ScTaO4(110)/PbSe(110) junction by r2SCAN+rVV10 with HSE06 band edges (remark: this method missed its lab check) -> conduction band discontinuity ΔE_c (positive if higher in the film) 2.07 eV
ZnSnP2(110)/SiGe(110) junction by r2SCAN+rVV10 with HSE06 band edges (remark: not checked against measurements) -> conduction band discontinuity ΔE_c (positive if higher in the film) 0.12 eV
F-43m BeTe(110) on I4/mmm Bi2O2Te(103) by r2SCAN+rVV10 with HSE06 band edges -> conduction band discontinuity ΔE_c (positive if higher in the film) 2.41 eV
Li3P(10-11)/Bi2O2Se(112) junction by r2SCAN+rVV10 with HSE06 band edges -> conduction band discontinuity ΔE_c (positive if higher in the film) 1.38 eV
Bi2O2Se(112)/Ag2ZnSiO4(010) junction by r2SCAN+rVV10 with HSE06 band edges -> conduction band discontinuity ΔE_c (positive if higher in the film) -0.51 eV
SrAgP(0001)/Xe(111) junction by r2SCAN+rVV10 with HSE06 band edges (remark: this method missed its lab check) -> conduction band discontinuity ΔE_c (positive if higher in the film) 1.05 eV
PdSe(001)/InGaAs2(001) [zincblende (100)] junction by r2SCAN+rVV10 with HSE06 band edges (remark: this method missed its lab check) -> conduction band discontinuity ΔE_c (positive if higher in the film) -0.14 eV
PbTe(111)/PtS2(0001) junction by r2SCAN+rVV10 with HSE06 band edges (remark: this method missed its lab check) -> conduction band discontinuity ΔE_c (positive if higher in the film) -0.03 eV
MgGeAs2(001)/Ge(100) junction, fit 3 by r2SCAN+rVV10 (remark: this method missed its lab check) -> conduction band discontinuity ΔE_c (positive if higher in the film) 0.37 eV
Cmc21 Bi2SiO5(100) on P2/c GdTaO4(001) by r2SCAN+rVV10 with HSE06 band edges (remark: 4f levels left out; this method missed its lab check) -> conduction band discontinuity ΔE_c (positive if higher in the film) -1.70 eV
orthorhombic BaTiO3(010)/Bi2In4S9(001) junction by r2SCAN+rVV10 with HSE06 band edges (remark: this method missed its lab check) -> conduction band discontinuity ΔE_c (positive if higher in the film) -0.43 eV
GeSb2Te4(0001)/HfSe2(0001) junction by r2SCAN+rVV10 with HSE06 band edges (remark: this method missed its lab check) -> conduction band discontinuity ΔE_c (positive if higher in the film) 0.12 eV